DFT results

| formula | space group | theory | minimum eigenvalue of the hole effective-mass tensor [m₀] | mh* along the heaviest direction [m₀] | splitting between the spin-up and spin-down valence band maxima [eV] | splitting between the top two valence bands at the VBM [eV] |
|---|---|---|---|---|---|---|
| trigonal ordered Mg0.5Cd0.5O | P3m1 | r2SCAN | 1.71 | 20.98 | 0.00 | 0.00 |
| rhombohedral ZnSiF6 | R-3 | r²SCAN+rVV10 | 4.16 | 5.04 | 0.00 | 0.14 |
| tetragonal ordered Mg0.8Zn0.2O | I4/m | r2SCAN | 0.84 | 14.54 | 0.00 | 0.50 |
| spinel MgSc2Se4 | Fd-3m | r²SCAN+rVV10 | 0.83 | 0.83 | 0.00 | 0.00 |